| compound | symmetry | theory | result |
|---|---|---|---|
| Sr3Pt2Sn4 | No. 12 | r2SCAN | interband contribution to ε2 at 3 eV 14; interband contribution to ε2 at 5 eV 6.3 |
| Sc3Mg2 | No. 123 | r2SCAN | interband contribution to ε2 at 0.5 eV 59; interband contribution to ε2 at 0.75 eV 32; interband contribution to ε2 at 1 eV 23; interband contribution to ε2 at 1.25 eV 20; interband contribution to ε2 at 1.5 eV 17; interband contribution to ε2 at 2 eV 18 |
| Y4Ir2InGe4 | No. 12 | r2SCAN | interband contribution to ε2 at 3 eV 16; interband contribution to ε2 at 5 eV 9.1 |
| TiNiPdIn | F-43m | r2SCAN | interband contribution to ε2 at 3 eV 20; interband contribution to ε2 at 5 eV 11 |
| Ag2ZnGa6 | No. 12 | r2SCAN | interband contribution to ε2 at 0.5 eV 162; interband contribution to ε2 at 0.75 eV 106; interband contribution to ε2 at 1 eV 85; interband contribution to ε2 at 1.25 eV 68; interband contribution to ε2 at 1.5 eV 47; interband contribution to ε2 at 2 eV 32 |
| SrMgZn | No. 129 | r2SCAN | interband contribution to ε2 at 0.5 eV 44; interband contribution to ε2 at 0.75 eV 27; interband contribution to ε2 at 1 eV 20; interband contribution to ε2 at 1.25 eV 30; interband contribution to ε2 at 1.5 eV 19; interband contribution to ε2 at 2 eV 9.1 |
| Ag2Au8Al3 | No. 65 | r2SCAN | interband contribution to ε2 at 0.5 eV 104; interband contribution to ε2 at 0.75 eV 58; interband contribution to ε2 at 1 eV 38; interband contribution to ε2 at 1.25 eV 27; interband contribution to ε2 at 1.5 eV 22; interband contribution to ε2 at 2 eV 9.4 |
| La2Cu3Au2 | C2/m | r2SCAN | interband contribution to ε2 at 0.5 eV 77; interband contribution to ε2 at 0.75 eV 60; interband contribution to ε2 at 1 eV 44; interband contribution to ε2 at 1.25 eV 31; interband contribution to ε2 at 1.5 eV 21; interband contribution to ε2 at 2 eV 12 |